PBEsol on r2SCAN geometries run on Ir interstitial in a-CaMgSi2O6, q = +1, EF = Eg/2 above the VBM, average of the lowest-energy sites of all cells (remark: not checked against measurements; a learned potential made the glass) finished: heat of solution relative to bulk Ir = 3.88 eV, insertion energy relative to an isolated Ir atom = -4.49 eV
CCSD(T)//ωB97X-D3(BJ) run on gas-phase ion-pair formation e⁻ + Ta(NMe2) → Ta⁻ + NMe2⁺ (rearranged) + e⁻ (remark: not checked against measurements; an atom's spin-orbit lowering may be too small) finished: 0 K thermochemical threshold energy = 9.32 eV
ωB97X-D3(BJ) run on gaseous ScCl2(OSiMe3), name: dichloro(trimethylsiloxo)scandium finished: zero-point energy = 3.222 eV
ωB97X-V run on entrance-channel complex of the gas-phase Mo(C2H5)Cl3 + Zn(C2H5)2 → Mo(C2H5)2Cl2 + Zn(C2H5)Cl exchange reaction, total spin 1 finished: r(Zn–Cl) for the bond made in the reaction = 2.82 Å, Zn–Cl Mayer BO (bond made in the reaction) = 0.12
r2SCAN on r2SCAN+rVV10 geometries run on bare monoclinic HfO2(001), N atom (bonded to 2 C and Si) of intact adsorbed SiMe2(NMe2)2, coverage 0.95 per nm² (remark: the surface is metastable, as it has a lower form; a bond of the surface opens) finished: Bader charge on N in the ground state = -1.59 e, atoms-in-molecules (AIM) charge on N with the core vacancy present and its charge counted = -1.33 e, screening electrons gained by the adsorbate with the core hole (Bader count, which overstates charge transfer) = 0.10
HSE06 on r2SCAN+rVV10 geometries run on polar orthorhombic (Pca21) HfO2 with uncompensated vacancies on 3.12% of the O sites, (001) film at -2% biaxial strain, Hf32O62 cell, lowest unconstrained path found for polarization reversal in 32 formula units finished: theoretical electronic band gap (at the transition state) = 2.29 eV
RPBE on rescaled rev-vdW-DF2 geometries run on upward diffusion of subsurface phosphorus at the Si/Ti-terminated (210) facet of TiSi, axes b < c < a, 1.0 P atoms/nm², from its most stable site up to 2.15 Å deep to that on the surface (remark: not checked against measurements; metastable, as a structure with a displaced host atom lies over 1 eV lower; a lower route may have been missed; the saddle leads to a state with a displaced host atom; not the effective barrier, as the route passes a lower minimum that would trap the atom) finished: energy of the saddle point relative to the starting site, without zero-point energy = 0.16 eV
r2SCAN+rVV10 run on Ge(100)-(2×1) surface with every surface dimer terminated by one H per atom, etch step (*Ge)2(*GeH)GeF + F(g) → (*Ge)(*GeH)GeF2 + *Ge• (F• breaking the Ge-Ge back bond), 1.28 nm² surface cell (remark: its electronic state is in doubt; the etchant has already bound at the start; the saddle may be that of another motion) finished: r(Ge-F) at the TS, bond formed = 2.22 Å, Ge···Ge separation in the transition state, a bond that is broken = 2.59 Å, lower bound on the imaginary-mode wavenumber of the transition state = 124 1/cm
PBE0-D3(BJ)/SMD//B3LYP-D4 run on Si–C scission (cluster: Si(CH3)(OH)2-CH3, model for: low-k OSG, etchant: aq. HF2⁻), +3 explicit H2O, [etchant] = 1 mol/L, alternative to the lowest-barrier path, dissociative (remark: this method missed its lab check; rough, as a constrained structure stands in for a saddle) finished: activation free energy at 25 °C (largest rise from the reactants or any earlier minimum) = 168.2 kJ/mol
r2SCAN run on ZnSe (F-43m) with Cl on 1.56% of the Se sites (3.4×10²⁰ cm⁻³), periodic array of neutral dopants, at the undoped r2SCAN lattice, no spin-orbit coupling (remark: not checked against measurements) finished: v_doped/v_undoped (band velocity at the Fermi surface, supercell folding corrected) = 0.98, Fermi-surface spectral weight of the unfolded band = 94 %, relative Cl weight in the band's Fermi-surface states = 1.6 %, fraction of the band on the replaced host atom prior to doping, at the Fermi surface = 0.9 %
HSE06 ΔSCF on r2SCAN geometries run on In-Ga-Zn oxide (amorphous, 1:3:2 metal atomic ratio), In atom (neighbours O at 2.07, 2.22, 2.24, 2.25, 2.26 and 2.32 Å; nearest metal Ga at 3.10 Å), pristine, quenched model 8 (remark: not checked against measurements; a learned potential made the glass) finished: In 3d binding energy relative to the average for indium in the defect-free film = 0.17 eV
r2SCAN+rVV10 run on HCl-covered rutile GeO2(110) (5.6 HCl/nm², initially bare), 1.07 nm² surface cell (remark: sensitive to the slab's thickness) finished: mean Bader charge before modification of surface O bonded to 1 H of the added atoms = -1.23 e, mean net atomic charge (Bader) after modification, surface O with 1 added H neighbors = -1.25 e, mean O–Ge back-bond length before modification, for back bonds that stay intact, surface O bonded to 1 of the added H = 1.787 Å, mean d(O–Ge) of intact back bonds, post-modification, surface O with 1 added H = 1.916 Å
r2SCAN run on In-Ga-Zn oxide (amorphous, 4:2:3 metal atomic ratio), In atom (bonded to 5 O; to 6 O without the defect; 2.58 Å from the defect) at an O vacancy (charge +2; the missing O was bonded to 4 In; nearest metals In at 2.3 Å, In at 2.5 Å, In at 2.6 Å, Zn at 3.2 Å and In at 3.4 Å) (remark: such values missed their lab check, which had only other elements; a learned potential made the glass) finished: ¹¹⁵In C_Q = 268 MHz, electric-field-gradient (EFG) asymmetry η = 0.15
r2SCAN on HSE06 geometries run on 4H-SiC in P63mc, Os on Si's site, 4H polytype, charge +2, spin 1, on the quasi-cubic site of Si, about C3v symmetry, nucleus: C with 1 Os at 1.94 Å and 3 Si at 1.94 Å, 1.94 Å from the atom with the most spin (remark: in a test radical the isotropic part was over 25% off the all-electron value) finished: carbon-13 contact hyperfine coupling = -3.48 MHz, ¹³C anisotropic hyperfine parameter b (A∥ = a + 2b) = -2.09 MHz
RPBE//rev-vdW-DF2 run on reaction Ir(MeCp)(chd)* → Ir(MeCp)* + chd* on Ir(211) precovered with 7.7 O per nm², 1.82 nm² cell, chd: 1,3-cyclohexadiene (remark: the barrier may be far too high, as the path may not begin at the reactant's lowest pose; DFT didn't follow the whole path; it binds differently on the clean surface; the clean surface's value is doubtful; the top lies below the separated reactants or products) finished: ΔETS relative to the clean surface (gas-phase reference for both) = 1.83 eV
BEEF-vdW on rescaled rev-vdW-DF2 geometries run on F ingress at the Al-terminated (100) face of NiAl, 1.5 F/nm², most stable site at depth ≤ 2.15 Å → most stable site at 2.15–4.3 Å depth (remark: not checked against measurements) finished: overall activation energy (no ZPE) = 1.04 eV
r2SCAN on r2SCAN+rVV10 geometries run on bare W(110), surface W atom (bonded to 10 W, and to N of the adsorbate; level with the adsorbate-free surface's top heavy atom; one of 2 alike) beside the adsorbed product of the step N2H4 → NHNH2* + H* (N2H4 dissociates at a bond to H), coverage 0.88 per nm² (remark: the product may have lower forms) finished: Bader charge on W in the ground state = 0.26 e, atoms-in-molecules (AIM) charge on W with the core vacancy present and its charge counted = -0.32 e, range (max − min) of W 4f7/2 shifts over like atoms in the initial-state approximation = 0.08 eV
r2SCAN+rVV10 run on a single Mg adatom at a close-packed step of Rh(100) (remark: the program warned about an electronic state; the slab's magnetism may be an artefact) finished: ΔE(terrace → step foot) = -0.417 eV
r2SCAN+rVV10 run on monoclinic (P21/c) Hf0.5Zr0.5O2 with Y on 3.12% of the cation sites and F on 1.56% of the anion sites, stress-free, one quasi-random Zr16Hf15YO63F cell finished: direction-averaged clamped-strain static permittivity = 18.3, minimum principal static dielectric constant (clamped, constant strain) = 15.1, intermediate principal static κ at fixed strain = 19.3, maximum principal value of the clamped static dielectric tensor (constant strain) = 20.7
RPBE at r2SCAN's lattice run on c-In2O3, substitutional Al impurity at the In site next to a substitutional Mo impurity at the In site, charge +3, C1 symmetry, local vibrational mode: the 3rd highest of 3 found about its light atoms, mostly of atoms other than the defect's Al, in a phonon gap (remark: its lab check passed, but had no case like this; the structure may be metastable in r2SCAN; further local modes may be missing; may lie within the host's longitudinal optical band) finished: ν_harm = 276 1/cm
LC-ωPBE-D3(BJ)/SMD//B3LYP-D4 run on the aqueous cleavage of the Hf-O bond of HfF3-OSi(OH)3 (a cluster model of a silicate of Hf) by H2O2 (keeping its O-O bond), 3 further explicit waters, etchant at 1 mol/L, a path on which the metal first binds the new group (remark: this method missed its lab check; B3LYP-D4 and ωB97M-V disagree, so the saddle may be misplaced; the metal has fewer neighbors than in many solids, so may react far more easily than its film; the metal may hold too few waters; ωB97M-V's barriers on metals are below measured ones; forms with a further bridge, which can be much lower, were left out) finished: activation free energy at 25 °C (largest rise from the reactants or any earlier minimum) = 45.8 kJ/mol, log10(k_Eyring/s⁻¹) per bond at 25 °C with 1 mol/L etchant = 4.8
HSE06 on r2SCAN+rVV10 geometries run on layered hexagonal (held flat) GaN with Sr on 16.7% of the cation sites and Ge on 16.7% of the cation sites, stress-free, one quasi-random Ga32Sr8Ge8N48 cell (remark: not checked against measurements) finished: valence band offset relative to the wurtzite phase (anion-aligned) = -0.05 eV, CBM offset from the wurtzite phase with alignment at the anions = -0.23 eV
r2SCAN run on GaN (gallium nitride) in F-43m, under uniaxial tension along [100], all other stress components relaxed finished: stored elastic energy at 15% elongation = 163.0 meV/atom, stored elastic energy at 17.5% elongation = 224.5 meV/atom, stored elastic energy at 20% elongation = 295.9 meV/atom, stored elastic energy at 22.5% elongation = 376.3 meV/atom, stored elastic energy at 25% elongation = 465.4 meV/atom, stored elastic energy at 27.5% elongation = 562.1 meV/atom
r2SCAN+rVV10//rev-vdW-DF2 run on the reaction CH3CH2I* → CH2CH2I* + H* on Ru(0001) precovered with 1.9 (Cp) per nm², 1.59 nm² cell (remark: the same calculation in rev-vdW-DF2 missed its lab check on clean surfaces' barriers; the saddle is mainly another motion than the bond's breaking; a reactant or product has no intact minimum; the clean surface's cell may differ in width; the clean surface's value is doubtful; further bonds break past the saddle) finished: ΔETS relative to the clean surface (gas-phase reference for both) = 0.22 eV
r2SCAN-D4//ωB97X-D3(BJ) run on the gas-phase dissociative ionization e⁻ + PdF(hfac) → Pd(hfac)⁺ + F + 2 e⁻, hfac: hexafluoroacetylacetonato (remark: not checked against measurements) finished: 0 K thermochemical threshold energy = 11.93 eV
HISS run on near-interface H interstitial at coherently strained Al0.25Ga0.75As on GaAs(001), 2.8 Å into the Al0.25Ga0.75As from interface 1, bonded to 1 As + 1 Ga at charge +1, bonded to 1 Al at charge -1 (remark: one site in one model; its depth differs with its charge; the same calculation in HSE06 missed its lab check) finished: ε(+1/-1) − E_VBM, GaAs = 0.88 eV
HSE06 run on monoclinic ZrO2, substitutional N impurity at the O site next to a substitutional N impurity at the O site, charge +3, spin 1/2, on the O site with 3 Zr at a mean 2.09 Å and the O site with 3 Zr at a mean 2.09 Å, about C1 symmetry, nucleus: Zr with 5 O at 2.01 to 2.13 Å and 2 N at 2.30 to 2.36 Å, 2.3 Å from the atom with the most spin finished: quadrupolar coupling constant of ⁹¹Zr = 55.2 MHz, EFG asymmetry (Vxx − Vyy)/Vzz = 0.80, site spin magnetisation (Voronoi-cell integration) = 0.077 electrons, Ns↑ − Ns↓ in the atom's PAW sphere = 0.003 electrons, net p-electron spin within the atom's projector augmented-wave sphere = 0.005 electrons, d contribution to the site's PAW-sphere spin magnetisation = 0.043 electrons
PBE0-D4//rev-vdW-DF2 run on bulk solid Sc(C17H29)(C8H8), molecular solid, space group: P21/c, formula units per primitive cell: 4, packing: hypothetical, from the Y analog (remark: the same calculation in rev-vdW-DF2 missed its lab check on differences between like compounds) finished: sublimation energy excluding zero-point and thermal contributions = 105.9 kJ/mol, molar enthalpy of sublimation at T = 298 K, taken as the electronic sublimation energy minus 2RT = 101.0 kJ/mol, D4 London dispersion contribution to the sublimation energy (no vibrations) = 130.6 kJ/mol
r2SCAN run on additional O atom in a-Ta39Al14N47, one amorphous cell, bottleneck saddle of the minimum-barrier percolation path, Ta 2.01 Å, Ta 2.04 Å, Al 2.19 Å nearby, zero-point energy excluded (remark: not checked against measurements; a most stable site has a host atom moved to another place, and a lower one may have been missed; an unconverged hop may be higher; for H in metallic glasses such barriers are mostly above the measured ones; a learned potential made the glass) finished: activation energy for diffusion = 2.23 eV
r2SCAN+rVV10 run on O-deficient, Ga-doped monoclinic ZrO2 (P21/c), 12.5% of cation sites holding Ga and 3.12% of O sites empty for charge neutrality, in-plane lattice fixed to the polar phase's (001) plane at -2% biaxial strain, most stable orientation of this phase, one Zr28Ga4O62 special quasirandom structure finished: average Bader charge of O = -1.33 e
ωB97M-V/SMD//B3LYP-D4 run on the aqueous cleavage of the Si-H bond of Si(SiH3)(OH)2-H (a cluster model of silicon) by water (helped by NH3), 3 further explicit waters, etchant at 1 mol/L, associative path (remark: this method missed its lab check) finished: Gibbs free energy of the reactant complex relative to the separated reactants at 25 °C = 16.6 kJ/mol, Gibbs free energy of the first transition state (Si-O bond formation and H transfer) relative to the separated reactants at 25 °C = 48.7 kJ/mol, free energy of the adduct intermediate relative to the isolated reactants at 25 °C = 41.3 kJ/mol, Gibbs free energy of TS2 (Si–H bond cleavage with H transfer) relative to the separated reactants at 25 °C = 69.2 kJ/mol, ΔG of the product complex vs. separated reactants (25 °C) = -70.7 kJ/mol
r2SCAN run on HfB2 in P6/mmm, AlB2-type structure, in tension along [0001], other stresses relaxed finished: initial modulus of elasticity = 421 GPa